Experimentally, Ag2CO3 (monoclinic, P21/m) has a density of 6.077 g/cm³ (293 K). hexagonal Ag2CO3 (silver carbonate) (P63/mmc, hexagonal) was studied in DFT (r2SCAN), where its D_calc equals 5.638 g/cm³, its avg. NN distance rNN equals 1.698 Å, its cell length a equals 5.142 Å, its unit-cell parameter c equals 7.093 Å and its average distance from Ag to its 6 nearest neighbors equals 2.509 Å.
hexagonal Zr3Ru3VSi2 (10-10) (P-62m, hexagonal) (22.9 Å thick film) was studied in DFT-PBE, where its workfunction equals 3.47 eV.
Within DFT-PBE, monoclinic Pb5Se3Te2 (100) (C2/m, monoclinic) (19.4 Å thick film) is found to have an ionization energy of 4.67 eV.
Silver-site manganese in hexagonal Li2AgP (P63/mmc, hexagonal) (1/6 substitution) was studied in SevenNet-0 (machine-learned potential), where its substitution energy E_sub equals 0.50 eV.